DFT results

r2SCAN run on B20-structured CoSi(001) / TiN(111) (N-terminated) coincidence interface containing interstitial B, most stable interstitial site, one solute atom per 1.15 nm², matched at 6:15 surface cells, rotated by 0°, TiN strained by 1.5% and -2.4% (remark: not checked against measurements; an idealized interface, with no sites tried inside the TiN; r2SCAN probably overstates its magnetism; may not be fully relaxed; the host has moments that may be an artifact; the interface was relaxed in a higher electronic state) finished: segregation energy, E_seg, with the solute at an interstitial site in bulk CoSi as reference (negative for attraction) = -3.50 eV